Calculated properties

Within HSE, O vacancy with added N near the amorphous Al2O3/amorphous InGa3Zn2O8 interface (4.9 Å into the a-InGa3Zn2O8 from interface 1) (remark: one site in one model) is found to have a total spin magnetic moment (q = +1) of 0.00 μB, a nearest-neighbour distance of the N atom (N–O), q = +1 of 1.529 angstrom and an IAO partial charge on N (charge state +1) of -0.70 e.
The jump of one host Cu atom into a neighboring Cu vacancy in copper dialuminide in I4/mcm, tetragonal (d = 2.4 Å, Δ(x, y, z) = (0, 0, -0.5) in fractional coordinates) was studied in GGA-PBEsol (remark: not checked against measurements), where its migration energy Em equals 0.81 eV.
the TS1 structure for attack of HF on GaCl2(H2O)-PH2 (a molecular model of GaP) leading to Ga–P cleavage in water (3 further explicit waters, etchant at 1 mol/L, a path on which the metal first binds the new group; at this point: Ga-F forms and H transfer) was studied in ωB97M-V/SMD//B3LYP-D4, where its Ga–P(leaving group) Wiberg bond index equals 0.94, its central Ga atomic charge (IAO) equals 0.77 e, its q_IAO(leaving P) equals -0.20 e and its WBI(Ga–F, forming) equals 0.23.
Within GGA-PBEsol, the band of the bend of OH bonded to two Al (the 2nd highest in wavenumber of 3 such; 2 modes per cell) at the reacting site before the step O-H* + SiMe3(NMe2) → O-SiMe3* + HNMe2 on OH-terminated α-Al2O3(0001) with 15.3 bridging OH nm⁻² (cell area 1.4 nm²) (remark: not checked against measurements; less sure, as it couples to atoms that were held; rough, from few k-points) is found to have an IR band intensity per simulation cell (sum over both field directions parallel to the surface) of 320 km/mol.
Within r2SCAN+rVV10//rev-vdW-DF2, the reaction BH2OC(CH3)(CHC(CH3)(O))* → acac* + BH2* on Mo(111) (acac: acetylacetonate) (remark: the same calculation in rev-vdW-DF2 missed its lab check) is found to have an Ea from the adsorbed reactant of 0.33 eV and an ETS relative to the gas-phase reactant of -3.16 eV.
The etch step (*Ge)3GeH + HCl(g) → (*Ge)2GeHCl + *GeH (HCl breaking the Ge-Ge back bond) on H/Ge(111) at a coverage of one H on every top-layer Ge atom (1.25 nm² surface cell) was studied in r2SCAN+rVV10, where its Ge-Cl distance at the transition state (a bond that the reaction forms) equals 3.01 Å, its Ge-H distance at the transition state (a bond that the reaction forms) equals 1.75 Å, its chlorine–hydrogen separation in the transition state for the bond that breaks equals 2.07 angstrom, its TS bond distance of the Ge–Ge bond cleaved in the reaction equals 2.95 angstrom and its lower bound on the wavenumber of the unstable (imaginary) mode at the TS equals 359 cm⁻¹.
Within rev-vdW-DF2, cyclo[C(CH3)(SiCl)CHCHCHCH] adsorbed on Sc/Si-terminated ScSi(010) (axes c < a < b) (remark: some starts fell apart, so it may be short-lived) is found to have a shortest bond from adsorbate Si to surface Si of 2.60 angstrom, a minimum bond length from adsorbed-species silicon to surface scandium of 2.60 angstrom, a minimum bond length from adsorbed-species chlorine to surface scandium of 2.56 angstrom, a minimum bond length from adsorbed-species carbon to surface scandium of 2.15 angstrom, a minimum bond length from adsorbed-species hydrogen to surface scandium of 1.96 angstrom and a longest intra-adsorbate C-C bond length of 1.55 angstrom.
Within r2SCAN+rVV10//rev-vdW-DF2, the decomposition of surface-bound CHCHCHO to surface-bound CCHCHO and hydrogen adatom on Cu(111) (remark: not checked against measurements) is found to have a reaction energy relative to isolated adsorbed species, without coadsorbate interactions of 0.29 eV.
Within harmonic transition-state theory on RPBE//rev-vdW-DF2, the dissociation of adsorbed Mo(NH2)I4 into adsorbed Mo(NH)I4 and H on Mo/N-terminated β-Mo2N(001) (remark: a pose with a barely broken bond is lower; close to its periodic image, so may depend on the cell's size) is found to have a log10 of the reverse rate constant in s⁻¹ at 300 °C, per site at unit coverages of 3.8.
Within optB88-vdW//rev-vdW-DF2, the decomposition of surface-bound CH3NCH2 to surface-bound CH2NCH2 and hydrogen adatom on Ir(111) (remark: not checked against measurements) is found to have a reaction energy relative to isolated adsorbed species, without coadsorbate interactions of 0.23 eV.
Within ωB97M-V//ωB97X-D3(BJ), the unimolecular decomposition of isolated Ni(PH3)⁺ to PH3 and Ni⁺ (remark: not checked against measurements; unsure, as CCSD(T) disagrees) is found to have a dissociation energy (T = 0 K) of 2.34 eV.
the OOH adsorbate on W(110) was studied in RPBE//rev-vdW-DF2 (remark: the same calculation in rev-vdW-DF2 missed its lab check; some starts fell apart, so it may be short-lived), where its energy of formation from H2O(g) and H2(g) equals 2.77 eV.
Mg3Ru2 in P4132, cubic (at the r2SCAN equilibrium geometry) was studied in LAK, where its G/A (ballistic) across (001) equals 0.220 ×10¹⁵ S/m², its G/A (ballistic) across (110) equals 0.231 ×10¹⁵ S/m² and its G/A (ballistic) across (111) equals 0.244 ×10¹⁵ S/m².
CCN* → C2* + N* on the Si-terminated NbSi2(10-12) surface was studied in rev-vdW-DF2 (remark: this method missed its lab check; the surface itself rearranges), where its Ea from the adsorbed reactant equals 1.14 eV.
An oxygen–magnesium defect pair (O(N)–Mg(Si)) in beta-silicon nitride (charge +1, spin 1, on the N site with 3 Si at a mean 1.74 Å, about C1 symmetry, nucleus: N with 2 Si at 1.74 Å and 1 Mg at 1.97 Å, with the most spin) was studied in HSE, where its p-orbital spin population in the atom's PAW sphere equals 0.486 electrons.
Within r²SCAN, polar orthorhombic (Pca21) Hf0.5Zr0.5O2 with Eu on 6.25% of the cation sites and compensating vacancies on 1.56% of the O sites (zero stress, one Hf15Zr15Eu2O63 special quasirandom structure (SQS)) (remark: not checked against measurements) is found to have a B_VRH of 203 GPa and a shear modulus (Voigt–Reuss–Hill average) of 101 GPa.
near-interfacial V_O defect containing 2 added F atoms, a-SiO2 on a-InGaZnO4 (1.2 Å into the a-InGaZnO4 from interface 2) was studied in HSE (remark: one site in one model; shallow levels aren't counted), where its stable charge state across the a-InGaZnO4 band gap equals 0.00 e.
SiH4 on the fluorinated anatase TiO2(101) surface, terminal F 5.2 nm⁻², bridging F 5.2 nm⁻² (molecular adsorbate, areal density 0.86 nm⁻²) was studied in HSE06-D3//r2SCAN+rVV10 (remark: not checked against measurements), where its adsorption energy (negative if bound) equals -0.26 eV.
Substitutional germanium on the phosphorus site (Ge(P)) in 3C-gallium phosphide (q = -1) was studied in PBEsol (partly with r2SCAN force constants) + T-matrix (remark: not checked against measurements; the defect's scattering is probably a little low; a weak resonance can come from the cell's size), where its ν_res for phonon scattering equals 2.3 THz.
a free-standing (110) slab of monoclinic (P21/c) Hf0.5Zr0.5O2 with 8 cation layers (layered Hf/Zr ordering, 3 adsorbed H2O per face, 38 Å² surface cell) was studied in r2SCAN+rVV10 (remark: not checked against measurements; sensitive to the arrangement of H), where its average cation–OH bond length for OH coordinated to 3 cations on the lower-vacuum-level face equals 2.27 angstrom, its ⟨q_Bader⟩ for OH coordinated by 3 cations on the lower-E_vac surface equals -0.69 e, its average bond distance d_avg on the lower-vacuum-level face for H2O coordinated by 1 cation equals 2.20 angstrom and its average Bader charge of H2O bonded to 1 cation on the surface with the lower vacuum level equals -0.01 e.
Within r2SCAN+rVV10, the reaction H* + H* → H2(g) (recombinative desorption) at the two atoms of the upper terrace's last dimer (Ge-H and Ge-H) on hydrogen-terminated Si(001)-2×1 surface with SB steps in the rebonded configuration (4.73 nm² surface cell) (remark: this method missed its lab check on barriers) is found to have a forward reaction barrier, Ea,fwd of 2.08 eV and an energy barrier of the reverse surface reaction, from adsorbed products of 0.65 eV.
Substitutional copper on the gallium site (Cu(Ga)) in CuAu-I ordered In0.5Ga0.5As in P-4m2, tetragonal (ordered alloy, ground-state structure in each charge state) was studied in HSE (remark: not checked against measurements), where its charge-state -2 relaxation volume, Fermi level pinned to the valence band edge equals -3.8 Å³, its relaxation volume in charge state -2 with the Fermi level at the conduction band minimum equals -37.1 Å³, its ∂E^f/∂ε_biax, (001) plane, tensile ε > 0, q = -2, EF = VBM equals 74 meV/% and its sensitivity of the formation energy to tensile strain along [100] of the tetragonal unit cell with transverse directions stress-free, charge state -2, EF = VBM equals 36 meV/%.
Within HSE, substitutional calcium on the gallium site (Ca(Ga)) in alpha-gallium nitride (minimum-energy configuration at every charge state) (remark: not checked against measurements) is found to have a relaxation volume in charge state 0 of 11.4 Å³, a slope of the defect formation energy versus biaxial strain in the (001) plane (tensile positive) for charge state 0 of -242 meV/%, a strain sensitivity of the defect formation energy under [100] uniaxial tensile stress, signed minimum over orientations (q = 0) of -85 meV/% and a strain derivative of the defect formation energy for uniaxial stress along [100] (tensile strain positive), charge state 0, maximum over defect orientations of -80 meV/%.
Hf adatom on free-standing single-layer 1H-MoS2 containing three empty S columns about one ring was studied in RPBE on r2SCAN+rVV10 geometries (remark: not checked against measurements; assumes that the spin changes freely; leaving the opening costs more), where its barrier to cross the sheet from its landing position equals 2.95 eV.